Simulation summary

Calculations on a neutral Zn vacancy (next to 12 Zn) in HfAgZn14 (space group Amm2) (32-atom cell, from the pure elements) with SevenNet-0 (machine-learned potential) yield a ΔE_f of 0.42 eV.
With r²SCAN+SOC, we obtain for neutral antisite Zr on the Al sublattice (Zr_Al) (next to 5 Al, 8 Cu and 1 Zr) in ZrCu7Al5 (space group Cm, no. 8) (pure-element reservoirs, 26-atom supercell) (remark: doubtful: it includes the strain energy of another functional's geometry) a ΔE_f of 0.89 eV.
Calculations on a neutral missing S atom (v_S) (site 3 of 4) in Pt4S4Se3Te (space group Pm, no. 6) (pure-element reservoirs, 24-atom supercell) with vdW-DF2 (remark: doubtful: it includes the strain energy of another functional's geometry) yield a ΔE_f of 1.09 eV.
Calculations on a neutral missing Ca atom (v_Ca) in CaHf3N4 (space group P6_3/mmc, no. 194) (pure-element reservoirs, 48-atom supercell) with SevenNet-l3i5 (machine-learned potential) yield a ΔE_f of 1.24 eV.
With r²SCAN, we obtain for a neutral missing Sb atom (v_Sb) (site 2 of 2) in Sr8Sb5Te (space group I-4, no. 82) (pure-element reservoirs, 28-atom supercell) a ΔE_f of 1.75 eV.
With r²SCAN, we obtain for a neutral missing Zn atom (v_Zn) in Zn2In3AlO8 (space group R-3m, no. 166) (pure-element reservoirs, 28-atom supercell) a ΔE_f of 6.67 eV.
With MACE-MPA-0 (machine-learned potential), we obtain for neutral antisite Ga on the Pt sublattice (Ga_Pt) in Zr2PtGa3 (space group P6_3/mmc, no. 194) (pure-element reservoirs, 36-atom supercell) a ΔE_f of 1.68 eV.
Calculations on neutral antisite Ge on the Sn sublattice (Ge_Sn) in SnGe2C (space group P-6m2, no. 187) (pure-element reservoirs, 32-atom supercell) with GGA-PBEsol yield a ΔE_f of 0.42 eV.
With MACE-MPA-0 (machine-learned potential), we obtain for neutral antisite Ta on the Nb sublattice (Ta_Nb) in TaNbAs2 (space group Imm2, no. 44) (in-plane biaxial strain of -2.4%, (001)-oriented ({001} in the tetragonal setting), supercell size 36 atoms, elemental reference states) a ΔE_f of 0.37 eV.
Calculations on a neutral missing vanadium atom (Va_V) in VAl4O7 (space group Cmcm, no. 63) (pure-element reservoirs, 48-atom supercell) with GGA-PBEsol yield a ΔE_f of 0.93 eV.
Calculations on neutral antisite Hf on the Sc sublattice (Hf_Sc) in ScHf2Pt2 (space group P4/mbm, no. 127) (pure-element reservoirs, 30-atom supercell) with r²SCAN yield a ΔE_f of 0.32 eV.
Calculations on a neutral missing Mg atom (v_Mg) in MgZr4InC2 (space group P-6m2, no. 187) (pure-element reservoirs, 32-atom supercell) with r²SCAN+SOC (remark: doubtful: it includes the strain energy of another functional's geometry) yield a ΔE_f of 1.89 eV.
Calculations on a neutral missing In atom (v_In) (site 3 of 4) in In4Ga3P2As5 (space group R3m, no. 160) (pure-element reservoirs, 42-atom supercell) with r²SCAN (remark: doubtful) yield a ΔE_f of 3.25 eV.
Calculations on a neutral missing Cu atom (v_Cu) (site 2 of 3) in Ca2Cu4ZnGe3 (space group P-4m2, no. 115) (pure-element reservoirs, 30-atom supercell) with LDA (remark: doubtful: it includes the strain energy of another functional's geometry) yield a ΔE_f of 1.02 eV.
With GGA-PBEsol, we obtain for neutral antisite Pd on the Ni sublattice (Pd_Ni) in PdNiGe (space group P4/nmm, no. 129) (pure-element reservoirs, 24-atom supercell) a ΔE_f of 0.15 eV.
Calculations on a neutral Te vacancy in CuGa2Te4 (space group P-42m) (28-atom cell, from the pure elements) with r²SCAN yield a ΔE_f of 1.50 eV.
With GGA-PBEsol, we obtain for a neutral O interstitial (O_i) in anatase-type SnO2 (supercell of 30 atoms, under tin-rich conditions) a ΔE_f of 4.51 eV.
With r²SCAN+rVV10, we obtain for a neutral missing Zr atom (v_Zr) (next to 6 S) in Zr2Pt3S5Se5 (space group P3m1, no. 156) (pure-element reservoirs, 45-atom supercell) a ΔE_f of 9.55 eV.
Calculations on neutral H in an interstitial position (H_i) in KInW2O8 (space group P-3m1, no. 164) (pure-element reservoirs, 36-atom supercell) with GGA-PBEsol yield a ΔE_f of 1.51 eV.
Calculations on a neutral Sn interstitial (Sn_i) in ZnIn2SnO6 (space group R3, no. 146) (pure-element reservoirs, 40-atom supercell) with LDA (remark: doubtful: it includes the strain energy of another functional's geometry) yield a ΔE_f of 5.16 eV.
Calculations on a neutral missing Ca atom (v_Ca) in CaCoNiSi2 (space group I-4m2, no. 119) (pure-element reservoirs, 25-atom supercell) with MACE-MPA-0 (machine-learned potential) yield a ΔE_f of 3.20 eV.
Calculations on a neutral Cl interstitial (Cl_i) in EuCl2 (space group Pnma, no. 62) (supercell of 24 atoms, under europium-rich conditions) with HSE (remark: doubtful: it includes the strain energy of another functional's geometry) yield a ΔE_f of 5.19 eV.
With GGA-PBEsol, we obtain for neutral antisite Al on the Ga sublattice (Al_Ga) in Sr5Ga2Al3Sn (space group P-6m2, no. 187) (pure-element reservoirs, 33-atom supercell) a ΔE_f of 0.53 eV.
Calculations on neutral antisite Ca on the Pb sublattice (Ca_Pb) (site 2 of 2) in CaPb4S5 (space group Immm, no. 71) (pure-element reservoirs, 30-atom supercell) with SCAN (remark: doubtful: it includes the strain energy of another functional's geometry) yield a ΔE_f of -3.54 eV.
With r²SCAN+D3(BJ), we obtain for neutral antisite Ca on the Mg sublattice (Ca_Mg) in CaMg2Cu2 (space group I4/mmm, no. 139) (pure-element reservoirs, 25-atom supercell) a ΔE_f of 0.45 eV.
With PET-OMat-S (machine-learned potential), we obtain for a neutral He interstitial in Ba3Au2Ge4 (space group C2/m) (27-atom cell, from the pure elements) a ΔE_f of 0.37 eV.
Calculations on a neutral missing Fe atom (v_Fe) in LaFe4Al8 (space group I4/mmm, no. 139) (pure-element reservoirs, 26-atom supercell) with HSE (remark: doubtful: it includes the strain energy of another functional's geometry) yield a ΔE_f of 1.60 eV.
Calculations on neutral antisite Ti on the Zr sublattice (Ti_Zr) in ZrTiNb2N4 (space group P3m1, no. 156) (pure-element reservoirs, 32-atom supercell) with r²SCAN+SOC (remark: doubtful: it includes the strain energy of another functional's geometry) yield a ΔE_f of -0.05 eV.
With PET-OMat-S (machine-learned potential), we obtain for a neutral Co-on-Ta antisite in Ti2Ta2Co (space group I4/mmm) (25-atom cell, from the pure elements) (remark: doubtful: it relaxed to a cell whose proportions differ from the given one's by over 8%) a ΔE_f of -0.34 eV.
With WC, we obtain for neutral antisite Mo on the Cu sublattice (Mo_Cu) in Cu2MoTe4 (space group I-4, no. 82) (pure-element reservoirs, 35-atom supercell) (remark: doubtful: it includes the strain energy of another functional's geometry) a ΔE_f of 1.03 eV.
With r²SCAN, we obtain for a neutral In vacancy (site 1 of 4) in In4Ga2P5As (space group Cm) (36-atom cell, from the pure elements) a ΔE_f of 3.95 eV.
Calculations on a neutral missing Zr atom (v_Zr) in HfZr2Cr2N5 (space group C2/m, no. 12) (pure-element reservoirs, 30-atom supercell) with SevenNet-0 (machine-learned potential) yield a ΔE_f of 2.60 eV.